Calculated properties

Within LAK on r2SCAN geometries, a Ga atom (bonded to 4 O; 2.92 Å from the defect) at an O vacancy (charge 0; the missing O was bonded to 2 In and 1 Ga; nearest metals In at 1.0 Å, In at 2.2 Å, Ga at 2.9 Å, Ga at 3.4 Å and Zn at 3.7 Å) in amorphous InGaZnO₄ generated with a cooling rate of 270 K/ps (remark: such values missed their lab check; a learned potential made the glass; the structure isn't a minimum in HSE06) is found to have a quadrupole coupling C_Q of ⁷¹Ga of 27.5 MHz.